Simulation summary

Hf4MoPd in P4/mmm, (110) surface, 4.7 Å film by optB88-vdW (remark: doubtful: it includes the strain energy of another functional's geometry) -> E$_{surf}$ 1.9 J/m^2
HfNi$_{6}$Sn in No. 123, neutral Sn on the Hf site, 32-atom simulation cell, with respect to the elemental phases by SevenNet-l3i5 (machine-learned potential) -> ΔE$_{f}$ 1.3 eV
V3RhPt4 in Amm2 by MACE-MPA-0 (machine-learned potential) -> volume per atom 14 Å^3/atom
Mo$_{2}$GaC in No. 160, N on the C site, 1 out of 7 by vdW-DF3-opt2 -> D(E) averaged from about 0.4 eV below to about 0.4 eV above E$_{F}$ 0.608 states/eV per atom
CaMgY$_{2}$ (110) surface in No. 123, t$_{film}$ = 5.3 Å by HSE12s -> D(E) averaged from about 0.2 eV below to about 0.2 eV above E$_{F}$ 0.820 states/eV per atom
scandium niobate (010) surface in No. 15, t$_{film}$ = 15.7 Å by HSE (remark: doubtful: the cells may differ in a second way, such as a distortion that only some of them made, so their differences needn't come from the stated change) -> E$_{vac}$ − E$_{VBM}$ 7.8 eV
Co$_{2}$AlSi$_{2}$ in No. 164, Nb on the Co site, 1 out of 12 by DFT-LDA -> D(E) averaged from about 0.4 eV below to about 0.4 eV above E$_{F}$ 0.324 states/eV per atom
Mg$_{2}$Cu$_{3}$Ga in No. 194, Sn on the Ga site, 1 out of 6 by r²SCAN -> substitutional energy 0.6 eV
Nb$_{6}$C$_{5}$N (10-10) surface in No. 162, t$_{film}$ = 13.8 Å by GGA-PBEsol -> D(E) averaged from about 0.2 eV below to about 0.2 eV above E$_{F}$ 0.545 states/eV per atom
SnGe$_{6}$STe$_{6}$ in No. 8, neutral Te on the Ge site (site 5 of 6), 42-atom host supercell by r²SCAN -> avg. 1NN radial relaxation around the defect (+ outward, − inward) 0.163 Å, maximum change in position of a host atom 0.429 Å
Sc$_{4}$Ru$_{3}$Pd in No. 123, Pt on the Pd site, 1 out of 4 by GGA-PBEsol -> substitutional energy -0.7 eV
Sb$_{2}$STe$_{2}$ in No. 6, 2D sheet, 1L nanosheet by HSE06+D3 -> calculated smallest direct gap 1.400 eV, reciprocal of the direction-averaged inverse hole effective mass 0.481 m0
ZrPd$_{2}$Cu in No. 59, Ta on the Zr site, 1 out of 8 by r²SCAN -> D(E) averaged from about 0.4 eV below to about 0.4 eV above E$_{F}$ 0.406 states/eV per atom
SrScPt$_{2}$Zn in No. 119 by PET-MAD-S 1.6 (machine-learned potential) -> bulk modulus K 83 GPa
Ca$_{2}$Pd$_{3}$AuSi$_{4}$ in No. 115 by GGA-PBEsol -> D(E) averaged from about 0.4 eV below to about 0.4 eV above E$_{F}$ 0.470 states/eV per atom
WMoS2Se2, N substituting for S (next to 2 Mo and 1 W) in a sheet, 1 in 12 by GGA-PBEsol (remark: doubtful) -> conduction band minimum below the vacuum level 4.8 eV
WAl$_{5}$ in No. 182, Rh on the W site, 1 out of 8 by r²SCAN (remark: doubtful) -> substitutional energy -0.9 eV
CaCu$_{4}$Zn$_{2}$, film, in (101) orientation,, thickness: approx. 8 Å, indexing: ordered cell by SCAN+rVV10 -> D(E) averaged from about 0.2 eV below to about 0.2 eV above E$_{F}$ 0.391 states/eV per atom
Ti$_{2}$NbCN$_{2}$ in No. 107, neutral N vacancy (next to 4 Nb and 2 Ti), 54-atom host supercell by optPBE-vdW -> D(E) averaged from about 0.4 eV below to about 0.4 eV above E$_{F}$ 0.375 states/eV per atom
Y3Co2Sn3 in C2/m, (010) surface, 10.8 Å film by HSE -> calculated band-gap energy 0.0 eV
Sc$_{3}$HfPt$_{12}$ in No. 123, neutral Pt vacancy (site 1 of 5), 32-atom host supercell by r²SCAN -> avg. 1NN radial relaxation around the defect (+ outward, − inward) -0.017 Å, maximum change in position of a host atom 0.026 Å
scheelite-type yttrium orthovanadate in No. 88, Sb on the Y site, 1 out of 4 by HSE -> a-axis length 5.041 Å, c 11.33 Å, average distance from the dopant site to its 8 nearest neighbors 2.449 Å, volume change per atom 2.155 %
Th$_{2}$S$_{2}$SeH$_{2}$ in No. 166 by rVV10 -> bulk modulus K 50 GPa
Ti$_{3}$Cr$_{2}$Si$_{3}$ in No. 193, neutral Si vacancy, 32-atom host supercell by WC (remark: doubtful: the average over energy may be far from the value at the Fermi level itself, and can even change the other way) -> D(E) averaged from about 0.4 eV below to about 0.4 eV above E$_{F}$ 0.776 states/eV per atom